DFT results

* Ti2Co4Al3 in #164, Si on the Al site (14-fold site), 1/12 substitution: MACE-MPA-0 (machine-learned potential) substitution energy 0.04 eV
* Zr2ZnIn in #123: r²SCAN energy of formation -0.35 eV/atom
* NbIr8 in #139, (110) surface plane, film 11.6 angstroms in thickness: LDA density of states within about 0.2 eV of the Fermi level 1.139 states/eV per atom
* MgVO3 in #63, (010) surface plane, film 15.2 angstroms in thickness: r²SCAN ionization energy 5.22 eV
* ordered TiSi0.75Ge0.25 in #10, As on the Si site (site 1 of 3), 16.7% As doping: r²SCAN lattice constant a 4.517 Å, lattice constant b 3.628 Å, lattice constant c 7.421 Å, mean distance from the doped site to its 12 nearest neighbours 2.831 Å, change in volume per atom 2.527 %
* Sr2MgAg in #225, La on the Sr site, 1/16 substitution: rSCAN (remark: doubtful: it includes the strain energy of another functional's geometry) substitution energy -0.18 eV
* Sc2BiS in #166: PBEsol density of states within about 0.4 eV of the Fermi level 0.611 states/eV per atom
* two-layer pseudowollastonite (CaSiO3): PBEsol energy of formation -3.08 eV/atom; vs expt.: formation enthalpy = -1578 kJ/mol, or -3.271 eV/atom (α, pseudowollastonite, 298 K)
* Ga7P2As4Sb in Cm, neutral P-on-Ga antisite (site 7 of 7), 42-atom cell, from the pure elements: LDA (remark: doubtful: it includes the strain energy of another functional's geometry) defect formation energy 2.34 eV
* Ba3La2Y2O9 in #146: HSE06+BSE refractive index at 589 nm with excitons 2.073
* La6CoTe2 in P31m: r²SCAN lattice constant a 8.827 Å, lattice constant c 4.042 Å
* TiB in #63, (100) surface plane, film 6.5 angstroms in thickness: HSEsol work function 3.83 eV